Simulation summary

Task: estimate the RPBE result for a near-interface V_O at Ge(001)/GeO2, interface model 2 (1.5 Å into the Ge from interface 1, total charge 0, reaction: Ge-Ge + H2O → Ge-OH + H-Ge) (remark: one path at one site in one model; the products have a lower arrangement; not checked against measurements).
Answer: energy of the final state relative to the neutral site alone and H2O in the gas 1.80 eV

Q: What does r²SCAN+rVV10 give for a regular Al–O bond near the Al2O3/Ge(001) interface (0.9 Å into the amorphous Al2O3 from interface 1, the upper (001) face of Ge against Al2O3, total charge 0, reaction: Al-O + H2O → Al-OH + H-O) (remark: one path at one site in one model; an end point may not be fully relaxed; the end is hardly a minimum; not checked against measurements)?
A: The energy of the final state relative to the neutral site alone and H2O in the gas is -0.08 eV.